Simulation summary

| compound | symmetry | case | method | formation energy E_f [eV] |
|---|---|---|---|---|
| rhombohedral Mo₂Ru₄CuAl | R3̄m, no. 166 | neutral Mo_Ru (8-fold site), 32-atom supercell, elemental reference states | PET-OMat-S (machine-learned potential) | 0.72 |